DFT results

HgP2 in P6_3/mmc, +3% biaxial strain in the (0001) plane, other dimensions held / rev-vdW-DF2 (remark: doubtful: two programs disagree under rev-vdW-DF2) / energy relative to the unstrained cell: 15.36 meV/atom
Ni3Sb2 in Ibam, -1% biaxial strain in the (001) plane / SevenNet-0 (machine-learned potential) / energy relative to the unstrained cell: 1.548 meV/atom / mean in-plane stress, positive in tension: -1.578 GPa
Al5W2Ti in P4/mmm, -0.5% uniaxial strain along [110] / MACE-MPA-0 (machine-learned potential) / energy relative to the unstrained cell: 0.302 meV/atom / uniaxial stress, positive in tension: -1.312 GPa
A15 IrTi3, +2.25% uniaxial strain along [110] / r²SCAN / energy relative to the unstrained cell: -1.425 meV/atom / uniaxial stress, positive in tension: 1.251 GPa
Ni2PtCoSi4 in Pm, +2% uniaxial strain along [100], other dimensions held / GFN1-xTB (tight binding) (remark: doubtful: it relaxed to a cell whose proportions differ from the given one's by over 8%) / energy relative to the unstrained cell: 3.308 meV/atom / uniaxial stress, positive in tension: 3.545 GPa
Ti2NbWC3 in Cm, +2.4% biaxial strain in the (001) plane, other dimensions held / PET-MAD-S 1.6 (machine-learned potential) / energy relative to the unstrained cell: 19.94 meV/atom / mean in-plane stress, positive in tension: 10.94 GPa
Ca4Mg2As2BiSb in Cm, +1% uniaxial strain along [001] / SevenNet-0 (machine-learned potential) / energy relative to the unstrained cell: 0.332 meV/atom / uniaxial stress, positive in tension: 0.377 GPa
In3S4 in Fd-3m, +1% biaxial strain in the (001) plane / r²SCAN (remark: doubtful) / energy relative to the unstrained cell: 0.786 meV/atom
1T-PtS2, +3% biaxial strain in the (10-10) plane / GFN1-xTB (tight binding) / energy relative to the unstrained cell: -179.7 meV/atom / mean in-plane stress, positive in tension: 5.423 GPa
YNa2KCl6 in R3, +1.5% biaxial strain in the (0001) plane / GGA-PBEsol / energy relative to the unstrained cell: 0.656 meV/atom / mean in-plane stress, positive in tension: 0.460 GPa
Pt6CoCr in P4mm, -2% biaxial strain in the (001) plane / GGA-PBEsol (remark: doubtful) / energy relative to the unstrained cell: 14.23 meV/atom
tetragonal Zn3P2, -1% biaxial strain in the (001) plane / PET-OMAD-S+D3(BJ) (machine-learned potential) / energy relative to the unstrained cell: 1.187 meV/atom / mean in-plane stress, positive in tension: -1.119 GPa
C40 CrSi2 in P6222, +0.75% biaxial strain in the (0001) plane / r²SCAN / energy relative to the unstrained cell: 1.868 meV/atom / mean in-plane stress, positive in tension: 3.390 GPa
Lu2YLa3O9 in P3m1, +1.5% uniaxial strain along [0001], other dimensions held / MACE-MPA-0 (machine-learned potential) / energy relative to the unstrained cell: 1.570 meV/atom / uniaxial stress, positive in tension: 2.244 GPa
Al2GaP3 in P3m1, -0.8% uniaxial strain along [0001] / r²SCAN / energy relative to the unstrained cell: 0.711 meV/atom / uniaxial stress, positive in tension: -1.351 GPa
InBa2P2 in Cmc2_1, +0.5% biaxial strain in the (001) plane / GGA-PBEsol / energy relative to the unstrained cell: 0.219 meV/atom / mean in-plane stress, positive in tension: 0.250 GPa
AuK2Rb2Br2Cl in P2/m, +3.6% biaxial strain in the (001) plane / PET-OMAD-S (machine-learned potential) / energy relative to the unstrained cell: 5.308 meV/atom / mean in-plane stress, positive in tension: 0.638 GPa
Mo4TaZr in Cmmm, +2.4% shear strain between [010] and [001] / EAM (force field) / energy relative to the unstrained cell: 2.975 meV/atom / shear stress: 2.374 GPa
Al2PtNiCo3Ti3 in Cm, -1.2% uniaxial strain along [010] / MACE-MPA-0 (machine-learned potential) / energy relative to the unstrained cell: 0.737 meV/atom / uniaxial stress, positive in tension: -1.371 GPa
Pb4CdS3Se2 in I4/mmm, +2.4% uniaxial strain along [001], other dimensions held / r²SCAN / energy relative to the unstrained cell: 3.649 meV/atom / uniaxial stress, positive in tension: 1.706 GPa
Ga4NP2As in Cm, +1.5% uniaxial strain along [001] / PET-OMat-S (machine-learned potential) / energy relative to the unstrained cell: 1.587 meV/atom / uniaxial stress, positive in tension: 1.875 GPa
monoclinic HfO2 in P2_1/c, +3% shear strain between [010] and [001] / PET-MAD-S 1.6 (machine-learned potential) / energy relative to the unstrained cell: 3.160 meV/atom / shear stress: 2.947 GPa
B20 CoSi, +2% uniaxial strain along [111] / r²SCAN / energy relative to the unstrained cell: 4.201 meV/atom / uniaxial stress, positive in tension: 6.404 GPa
orthorhombic tridymite (SiO2) in C222_1, +2.4% biaxial strain in the (010) plane, other dimensions held / MACE-MPA-0 (machine-learned potential) / energy relative to the unstrained cell: 2.992 meV/atom / mean in-plane stress, positive in tension: 1.040 GPa
BiIn2Sb in P2_1/m, -0.75% biaxial strain in the (100) plane / MACE-MPA-0 (machine-learned potential) / energy relative to the unstrained cell: 0.485 meV/atom / mean in-plane stress, positive in tension: -0.324 GPa
GaIn5As3Sb3 in Pmm2, +1.5% biaxial strain in the (100) plane, other dimensions held / r²SCAN / energy relative to the unstrained cell: 5.075 meV/atom / mean in-plane stress, positive in tension: 1.737 GPa
C4H6N4O3Se2 in P-1, -2.4% biaxial strain in the (100) plane / rVV10 / energy relative to the unstrained cell: 1.073 meV/atom / mean in-plane stress, positive in tension: -0.647 GPa
Ti3ZrSe12 in Cm, -0.5% uniaxial strain along [100] / r²SCAN+D3(BJ) / energy relative to the unstrained cell: 0.218 meV/atom / uniaxial stress, positive in tension: -0.496 GPa
2H-WS2 in P63/mmc, +3.6% shear strain between [1-100] and [0001] / rVV10 / energy relative to the unstrained cell: 1.038 meV/atom / shear stress: 0.472 GPa
CuAu-type PtNi, +4.5% shear strain between [001] and [100] / PET-OMat-S (machine-learned potential) / energy relative to the unstrained cell: 9.415 meV/atom / shear stress: 5.046 GPa
SnGe3Si6 in Imm2, +2.25% shear strain between [001] and [010] / MACE-MPA-0 (machine-learned potential) / energy relative to the unstrained cell: 1.367 meV/atom / shear stress: 0.872 GPa
In7P2As3Sb2 in R3m, +1% uniaxial strain along [0001] / r²SCAN / energy relative to the unstrained cell: 0.839 meV/atom / uniaxial stress, positive in tension: 0.923 GPa